Formula; Symmetry; System; Theory; Remark; Result; experiment
rocksalt InAs(110) surface; #225; 16.0 Å thin film; r2SCAN; -; computed E_gap 0.00 eV; bulk InAs (cubic, F-43m): band gap 0.36 eV (300 K)
Zr3TiSb2As2; #156; Y dopant on a Zr site (site 2 of 3), substitution level 1/12; HSE06; -; D(E) averaged from about 0.4 eV below to about 0.4 eV above E_F 0.304 states/eV per atom; -
Y6MnSn2(10-10) surface; #189; 14.0 Å thin film; HSE06; -; net magnetization 0.03 μB/atom; -
chalcopyrite CuBSe2(110) surface; -; 5.6 Å thin film; TASK; -; electron affinity (EA) 3.84 eV; -
La2Pt3PdSn2; #156; -; MACE-MPA-0 (machine-learned potential); without LO-TO splitting; highest Γ-point phonon frequency 157 1/cm; -
CuAs3O8; C2/m; Ge substituting for As (6-fold site), 1 in 12; MVS; -; "total spin magnetic moment of the cell 1 Bohr magnetons; largest local magnetic moment (spin contribution) 0.224 Bohr magnetons"; -
In5AsSb4; I-4; (100) surface, 20.3 Å film; r²SCAN+D4; -; ionization potential (IP) 4.42 eV; -
LaPd2GaGe(100) surface; #129; 4.3 Å thin film; PBEsol+DMFT; -; "long-time d-shell moment in the paramagnet (maximum over sites) 0.019 Bohr magnetons; largest instantaneous d-shell moment m_inst 0.771 Bohr magnetons; ratio of the quasiparticle effective mass to the band mass 1.008"; -
Zn8S5Se3; #25; neutral Se monovacancy (site 2 of 2), supercell size: 32 atoms, reference: pure elements; r²SCAN+rVV10+SOC; -; energy of formation 3.71 eV; -
Ir2RhGa6; #164; Si dopant on a Ga site (next to 4 Ir), substitution level 1/24; r2SCAN; -; D(E) averaged from about 0.4 eV below to about 0.4 eV above E_F 0.406 states/eV per atom; -
LuNi4Cd; #216; neutral interstitial He atom, supercell of 24 atoms; r²SCAN+rVV10; -; D(E) averaged from about 0.4 eV below to about 0.4 eV above E_F 0.738 states/eV per atom; -
Ti2WCu; P4/mmm; (110) surface, 8.9 Å film; EAM (force field); -; E_surf 1.74 J m⁻²; -